r²SCAN with semicore states gives an O atom (bonded to 2 Ga and 1 Zn at 1.81 to 1.98 Å) in underdense amorphous InGaZnO$_4$ of density 4.75 g/cm³ (defect-free, quenched sample 4) (remark: such values missed their lab check; a learned potential made the glass) a nuclear quadrupole coupling constant C_Q of ¹⁷O of 4.27 MHz.